Calculated properties

crystal	case	functional	remark	molecular adsorption energy (negative if bound) [eV]
amorphous Al2O3 surface with an OH density of 7.2 nm⁻²	H2O adsorbed on a full inhibitor layer of ethanol (bound by EtOH + OH* → C2H5O* + H2O; 5.4 per nm²), lateral cell area: 1.11 nm²	HSE06-D3(BJ)//r²SCAN+rVV10	r2SCAN+rVV10 missed its lab check on layers' densities and losses; one patch of a glass that a learned potential made; the reference surface relaxed to a lower form; the slab has a lower form	-0.74
bare TiN(100)	tetrakis(dimethylamido)hafnium adsorbed on a full inhibitor layer of trimethoxy(propyl)silane (bound by Si(nPr)(OMe)3 → SiC5H13O2* + CH3O*; 1.7 per nm²), less one molecule per cell,, 1.78 nm² cell	rev-vdW-DF2//r²SCAN+rVV10	not checked against measurements; its electronic state is in doubt	-0.90
amorphous HfO2 with 6.7 OH per nm²	HfI4 adsorbed on a full inhibitor layer of aniline (bound by aniline + OH* → C6H6N* + H2O; 4.2 per nm²), less one molecule per cell,, 1.19 nm² cell	ωB97M-V//r²SCAN+rVV10	not checked against measurements; one patch of a glass that a learned potential made	-0.91
methylated amorphous SiO2 with 2.8 Si-CH3/nm² and 1.4 OH/nm² (model of SiOCH)	(benzene)(1,3-cyclohexadiene)ruthenium adsorbed, lateral cell area: 1.45 nm²	HSE06-D3(BJ)//r²SCAN+rVV10	not checked against measurements; one patch of a glass that a learned potential made; the slab may have a lower form	-0.90